Q: What does r2SCAN + spin-orbit coupling give for ordered ScHf0.5Zr2Ti0.5 (P4/mmm)?
A: The magnetocrystalline anisotropy constant is 0.41 MJ/m³ and the MAE is 0.46 meV per magnetic atom.

Q: What does r2SCAN + spin-orbit coupling give for LaNi10Y (Pmmm)?
A: The magnetocrystalline anisotropy constant is 0.14 MJ/m³, the MAE is 0.014 meV per magnetic atom, the anisotropy field Ba is 1.3 T and the magnetic hardness parameter κ is 1.57.

Task: estimate the r2SCAN + spin-orbit coupling result for Ti5MnRh4 (P4/mmm).
Answer: magnetocrystalline anisotropy constant -0.022 MJ/m³ and MAE -0.020 meV per magnetic atom

Task: estimate the r2SCAN + spin-orbit coupling result for CrMg2S8Sc3 (R-3m).
Answer: magnetocrystalline anisotropy constant -0.0041 MJ/m³ and MAE -0.0075 meV per magnetic atom

Q: What does r2SCAN + spin-orbit coupling give for F4MgV (Cmmm)?
A: The magnetocrystalline anisotropy constant is 0.031 MJ/m³ and the MAE is 0.013 meV per magnetic atom.

Task: estimate the r2SCAN + spin-orbit coupling result for Fe2Ru2Ir5 (C2/m).
Answer: magnetocrystalline anisotropy constant 1.65 MJ/m³ and MAE 0.63 meV per magnetic atom

Task: estimate the r2SCAN + spin-orbit coupling result for MnNi12Cu3 (P4/mmm).
Answer: magnetocrystalline anisotropy constant -0.19 MJ/m³

Q: What does r2SCAN + spin-orbit coupling give for Fe5Co (P4/mmm)?
A: The magnetocrystalline anisotropy constant is -0.19 MJ/m³ and the MAE is -0.014 meV per magnetic atom.

Task: estimate the r2SCAN + spin-orbit coupling result for Ni2RhPt9 (P4/mmm).
Answer: magnetocrystalline anisotropy constant -0.98 MJ/m³

Task: estimate the r2SCAN + spin-orbit coupling result for Fe2V5 (C2/m).
Answer: magnetocrystalline anisotropy constant 0.055 MJ/m³ and MAE 0.0044 meV per magnetic atom

Q: What does r2SCAN + spin-orbit coupling give for Cr4GeSe8 (R-3m)?
A: The magnetocrystalline anisotropy constant is -1.75 MJ/m³ and the MAE is -0.78 meV per magnetic atom.

Q: What does r2SCAN + spin-orbit coupling give for Ni2PtV (I4/mmm)?
A: The magnetocrystalline anisotropy constant is 0.45 MJ/m³ and the MAE is 0.14 meV per magnetic atom.

Q: What does r2SCAN + spin-orbit coupling give for Fe8GaNb3 (P3m1)?
A: The magnetocrystalline anisotropy constant is -0.013 MJ/m³ and the MAE is -0.0017 meV per magnetic atom.

Q: What does r2SCAN + spin-orbit coupling give for MnMoPt6 (P4/mmm)?
A: The magnetocrystalline anisotropy constant is 0.65 MJ/m³, the MAE is 0.50 meV per magnetic atom, the anisotropy field Ba is 2.9 T, the magnetic hardness parameter κ is 1.62 and the BH_max limit is 62 kJ/m³.

Task: estimate the r2SCAN + spin-orbit coupling result for Ga3Ni12Ti (P4/mmm).
Answer: magnetocrystalline anisotropy constant -0.095 MJ/m³ and MAE -0.0096 meV per magnetic atom

Task: estimate the r2SCAN + spin-orbit coupling result for ScMn2BC (Cmcm).
Answer: magnetocrystalline anisotropy constant 0.41 MJ/m³ and MAE 0.069 meV per magnetic atom

Q: What does r2SCAN + spin-orbit coupling give for Fe8Nb3Ti (R3m)?
A: The magnetocrystalline anisotropy constant is -0.057 MJ/m³ and the MAE is -0.0072 meV per magnetic atom.

Task: estimate the r2SCAN + spin-orbit coupling result for Fe2ScZr (Fm-3m).
Answer: magnetocrystalline anisotropy constant 0.40 MJ/m³ and MAE 0.082 meV per magnetic atom

Q: What does r2SCAN + spin-orbit coupling give for CoFe3Pd4 (C2/m)?
A: The magnetocrystalline anisotropy constant is 0.30 MJ/m³, the MAE is 0.051 meV per magnetic atom, the anisotropy field Ba is 0.55 T, the magnetic hardness parameter κ is 0.44 and the BH_max limit is 369 kJ/m³.

Task: estimate the r2SCAN + spin-orbit coupling result for Co12Hf2Si7 (P-6).
Answer: magnetocrystalline anisotropy constant -0.23 MJ/m³ and MAE -0.059 meV per magnetic atom

Q: What does r2SCAN + spin-orbit coupling give for LaCoP (P63/mmc)?
A: The magnetocrystalline anisotropy constant is 0.33 MJ/m³ and the MAE is 0.12 meV per magnetic atom.

Q: What does r2SCAN + spin-orbit coupling give for Cu3FeS4 (I-42m)?
A: The magnetocrystalline anisotropy constant is 0.095 MJ/m³, the MAE is 0.084 meV per magnetic atom, the anisotropy field Ba is 0.95 T, the magnetic hardness parameter κ is 1.37 and the BH_max limit is 13 kJ/m³.

Task: estimate the r2SCAN + spin-orbit coupling result for FeNi4Al (C2/m).
Answer: magnetocrystalline anisotropy constant 0.0096 MJ/m³ and MAE 0.0040 meV per magnetic atom

Q: What does r2SCAN + spin-orbit coupling give for CoCrNi6 (Amm2)?
A: The magnetocrystalline anisotropy constant is 0.17 MJ/m³, the MAE is 0.013 meV per magnetic atom, the anisotropy field Ba is 1.5 T, the magnetic hardness parameter κ is 1.63 and the BH_max limit is 16 kJ/m³.

Q: What does r2SCAN + spin-orbit coupling give for ScIn2VO6 (R3)?
A: The magnetocrystalline anisotropy constant is -0.14 MJ/m³ and the MAE is -0.10 meV per magnetic atom.

Task: estimate the r2SCAN + spin-orbit coupling result for Ag2Pd9Pt (P4/mmm).
Answer: magnetocrystalline anisotropy constant -1.51 MJ/m³ and MAE -0.22 meV per magnetic atom

Q: What does r2SCAN + spin-orbit coupling give for IrMoV2 (P4/mmm)?
A: The magnetocrystalline anisotropy constant is -0.097 MJ/m³ and the MAE is -0.011 meV per magnetic atom.

Task: estimate the r2SCAN + spin-orbit coupling result for CoHf4Ni (I422).
Answer: magnetocrystalline anisotropy constant -2.18 MJ/m³ and MAE -1.5 meV per magnetic atom

Task: estimate the r2SCAN + spin-orbit coupling result for BaMn4Se8 (R-3m).
Answer: magnetocrystalline anisotropy constant 0.23 MJ/m³, MAE 0.13 meV per magnetic atom, anisotropy field Ba 1.3 T, magnetic hardness parameter κ 1.18 and BH_max limit 42 kJ/m³

Task: estimate the r2SCAN + spin-orbit coupling result for F4Fe (P21/c).
Answer: magnetocrystalline anisotropy constant 0.14 MJ/m³

Task: estimate the r2SCAN + spin-orbit coupling result for CoFe8Zr3 (R3m).
Answer: magnetocrystalline anisotropy constant -0.56 MJ/m³ and MAE -0.066 meV per magnetic atom

Task: estimate the r2SCAN + spin-orbit coupling result for CsMnSe3Zr (Cmcm).
Answer: magnetocrystalline anisotropy constant 0.012 MJ/m³, MAE 0.012 meV per magnetic atom, anisotropy field Ba 0.11 T, magnetic hardness parameter κ 0.43 and BH_max limit 15 kJ/m³